According to r2SCAN+SOC, Ta4GaTe2Se2S4 (Imm2) (remark: doubtful: the cell and its end members may not have kept one structure) has a Ta$_4$GaTe$_4$S$_4$–Ta$_4$GaSe$_4$S$_4$ mixing energy (F$\bar{4}$3m endmembers as reference) of 8.477 meV per atom.

At the r2SCAN+SOC level, GaS$_4$SeTa$_4$Te$_3$ (R3m, no. 160) (remark: doubtful: the cell and its end members may not have kept one structure) shows a Ta$_4$GaTe$_4$S$_4$–Ta$_4$GaSe$_4$S$_4$ mixing energy (F$\bar{4}$3m endmembers as reference) of 8.632 meV per atom.